tetragonal Sr2PoS (space group P4/mmm, tetragonal) | DFT (r2SCAN) | transverse sound velocity vt of the polycrystalline aggregate: 2.235 km/s | elastic Debye temperature θD: 226.8 K
triclinic Zn4Cd6SeSTe8 (space group P1, triclinic) | Stillinger-Weber (force field) | transverse sound velocity vt of the polycrystalline aggregate: 2.007 km/s | elastic Debye temperature θD: 214.9 K
hexagonal Mn4AlSnC2 (space group P-6m2, hexagonal) | DFT-PBEsol (remark: not the ground state) | transverse sound velocity vt of the polycrystalline aggregate: 3.540 km/s | elastic Debye temperature θD: 520.2 K
Al4SbP3 (space group P-43m) | SOGGA11 | transverse sound velocity vt of the polycrystalline aggregate: 3.393 km/s | elastic Debye temperature θD: 400.7 K
Sc6SnGeS4 (space group C2/m) | PET-OMat-S (machine-learned potential) | transverse sound velocity vt of the polycrystalline aggregate: 2.821 km/s | elastic Debye temperature θD: 350.2 K
tetragonal ScHfRuCo (space group P4mm, tetragonal) | DFT-PBEsol | transverse sound velocity vt of the polycrystalline aggregate: 2.757 km/s | elastic Debye temperature θD: 366.8 K
tetragonal HfTiInAl (space group I4/mmm, tetragonal) | DFT (r2SCAN) | transverse sound velocity vt of the polycrystalline aggregate: 2.783 km/s | elastic Debye temperature θD: 346.8 K
cubic Zr4As3N (space group Pm-3m, cubic) | DFT-PBEsol | transverse sound velocity vt of the polycrystalline aggregate: 3.212 km/s | elastic Debye temperature θD: 407.0 K